Computed values

vdW-DF3-opt1 run on Mg4Ag2InGaS8 [Amm2] finished: theoretical band gap = 1.83 eV
HSE06 run on MgY2Al [P4/mmm, no. 123] finished: density of states within about 0.4 eV of the Fermi level = 0.556 states/eV per atom
r²SCAN+SOC run on HfTa4Si3 [I4/mcm], (101) surface, 11.3 Å film finished: work function = 4.10 eV
PBEsol run on CdHg4Se3Te2 [Cm, no. 8] finished: theoretical gap between filled and empty levels = 0.000 eV
r2SCAN run on CsVS3, slab cut parallel to the (100) plane, ca. 10 Å thick, in the ordered crystal's own setting finished: largest spin moment on one atom = 1.229 μB
PBEsol run on Sc2TiB6 [P6/mmm, no. 191] finished: bulk modulus = 220 GPa
GW (G0W0 from PBE) run on ScO2 [C2/m], (010) surface, 8.4 Å film finished: theoretical smallest direct gap = 4.808 eV
PET-MAD-S 1.6 (machine-learned potential) run on Pd8Au2Te [C2/m, no. 12] finished: formation energy = -0.14 eV per atom
r2SCAN run on post-perovskite manganese metagermanate, neutral missing manganese atom, 30-atom supercell, referenced to the pure elements (remark: not the ground state; doubtful: two programs disagree under PBEsol) finished: formation energy = 3.59 eV
r²SCAN+D3(BJ) run on SnGe2C [P-6m2], neutral Sn vacancy, 32-atom cell (remark: doubtful: the moment doesn't fit the electron count, so bands are partly filled on this k-mesh) finished: net spin moment of the cell = 1.394 μB, largest spin moment on one atom = 0.304 μB
optB88-vdW run on (001) lithia surface [P42/mnm, no. 136], film 13.8 angstroms in thickness finished: theoretical smallest direct gap = 3.251 eV
PBEsol run on Ca9Te2SeC9 [P-62m, no. 189] finished: volume = 19.5 Å³ per atom
PBEsol run on Y3RhPd2InSn2 [Amm2, no. 38] finished: volume = 20.8 Å³ per atom
r2SCAN run on (100) InGa2Sn surface [P4/nmm, no. 129], film 7.4 angstroms in thickness finished: theoretical band gap = 0.00 eV
HISS run on Ta4Nb4CN3 [P3m1, no. 156], neutral nitrogen interstitial, 48-atom host supercell finished: density of states within about 0.4 eV of the Fermi level = 0.340 states/eV per atom
HSE06 run on Y8As3Te4S [R-3m, no. 166] finished: elastic constant C33 = 118.7 GPa, elastic constant C44 = 60.29 GPa, Poisson's ratio (Hill average) = 0.238
r2SCAN run on MgB7 [C2/m], N substituting for B (site 2 of 5), 1 in 56 finished: substitution energy = 0.28 eV
HSE06 run on Ba2AuO4 [I4/mmm] (remark: doubtful: it includes the strain energy of another functional's geometry) finished: formation energy = -1.55 eV per atom
PBEsol run on Mn2Fe4CoNiPd4 [Pmm2, no. 25] finished: mean distance from Pd to its 12 nearest neighbours = 2.645 Å
HSE06+D3 run on In2Ga2S3Se [Cm, no. 8] finished: theoretical smallest direct gap = 1.937 eV
r2SCAN run on Sn7Ge6Si3 [Pm, no. 6], neutral missing germanium atom (site 4 of 6), 32-atom supercell, referenced to the pure elements finished: formation energy = 1.04 eV
r2SCAN run on Y4RhAl [F-43m, no. 216], germanium substitutional on aluminum, sublattice concentration 1/4 finished: substitution energy = -0.37 eV
HISS+SOC run on MgHg3Se2Te2 [Cmm2, no. 35], neutral antisite tellurium on the selenium sublattice, 32-atom host supercell finished: theoretical widest gap near the Fermi level = 0.770 eV, theoretical gap between filled and empty levels = 0.770 eV
HSE06 run on Ru4CuAl5, slab cut parallel to the (110) plane, approximately 9 Å thick, {310} in cubic notation, with platinum replacing the outermost ruthenium finished: work function = 4.36 eV